Simulation summary

r2SCAN meta-GGA predicts that Ti2MnIn(110) (Fm-3m, No. 225) has a surface energy of 1.21 J/m2.

r2SCAN meta-GGA gives ZrAu2Al2 (I4/mmm) a volumetric mass density of 9.79 g/cm3, a decomposition energy ΔE_d (compound minus competing phases) of 88 meV per atom, a cohesion energy of 4.45 eV atom⁻¹ and a D(E_F) of 0.46 per eV per atom.